tetragonal Mg2TeS [I-42d]; r²SCAN and r²SCAN+rVV10; electronic permittivity 4.52; ionic permittivity 2.54; refractive index 2.13; birefringence 0.006; reflectance below the gap 0.130; electronic polarisability 14.1 Å³ per formula unit
cubic InNaCs2F6 [Fm-3m]; HSE06; electronic permittivity 2.21; refractive index 1.49; birefringence 0.000; reflectance below the gap 0.038; electronic polarisability 12.1 Å³ per formula unit
monoclinic Bi3Se5O14F [P2_1]; HSE06; electronic permittivity 3.70; refractive index 1.92; birefringence 0.055; reflectance below the gap 0.100; electronic polarisability 42.5 Å³ per formula unit
rhombohedral BiCO3 [R-3m]; HSE06; electronic permittivity 4.99; refractive index 2.23; birefringence 0.121; reflectance below the gap 0.146; electronic polarisability 9.06 Å³ per formula unit
orthorhombic GeB3 [Imma]; HSE06; electronic permittivity 9.76; refractive index 3.12; birefringence 0.412; reflectance below the gap 0.265; electronic polarisability 7.56 Å³ per formula unit
orthorhombic indium niobate [Cmmm]; HSE06; electronic permittivity 4.66; refractive index 2.16; birefringence 0.334; reflectance below the gap 0.135; electronic polarisability 9.73 Å³ per formula unit
triclinic SrInBF6 [P1]; r²SCAN and r²SCAN+rVV10; electronic permittivity 2.37; ionic permittivity 4.30; refractive index 1.54; birefringence 0.049; reflectance below the gap 0.045; electronic polarisability 11.3 Å³ per formula unit
tetragonal AlAgSiTe4 [I-4]; HSE06; electronic permittivity 8.16; refractive index 2.86; birefringence 0.015; reflectance below the gap 0.232; electronic polarisability 35.7 Å³ per formula unit